{"formula": "Tl2Pt3S4", "sg": "Fddd", "xc": "r²SCAN", "mass density [g/cc]": 8.94, "energy above the convex hull of competing phases [meV atom⁻¹]": 79, "energy of cohesion [eV per atom]": 4.12}
{"formula": "Te3Se", "sg": "C2/m", "xc": "r2SCAN+rVV10", "mass density [g/cc]": 6.48, "energy above the convex hull of competing phases [meV atom⁻¹]": 98, "energy of cohesion [eV per atom]": 2.47, "DOS at EF [per eV per atom]": 0.51}
{"formula": "bismuth dioxide", "sg": "P63/mmc", "case": "spin-restricted", "xc": "r²SCAN", "mass density [g/cc]": 3.69, "energy of cohesion [eV per atom]": 3.35, "DOS at EF [per eV per atom]": 0.017}
{"formula": "Nd3CuO", "sg": "Cmcm", "xc": "r²SCAN", "mass density [g/cc]": 7.47, "energy above the convex hull of competing phases [meV atom⁻¹]": 21, "DOS at EF [per eV per atom]": 0.72}